First-principles data

P42/nmc tetragonal ZrO2 containing 6.25% gadolinium and 6.25% tantalum on the metal sites (fully relaxed Zr28Gd2Ta2O64 supercell, one special quasi-random structure) was studied in r2SCAN (remark: not checked against measurements; 4f levels left out), where its calculated band gap Eg (counting any defect levels) equals 4.40 eV.